Computed values

compound & system & functional & remark & energy of N in the substitutional position above its ground-state configuration there [eV] & ΔE(N_i) relative to the most stable N state there [eV] \\
\hline
nitrogen diffusion along the coincidence-site-lattice interface between rhodium (111) and titanium-terminated TiN(111) & 16:13 supercell match, relative rotation 13.9°, with the strain (-0.4% and -0.4%) applied to TiN & DFT (PBEsol) & the same calculation in r2SCAN missed its lab check; an idealized interface & 1.39 & 0.00 \\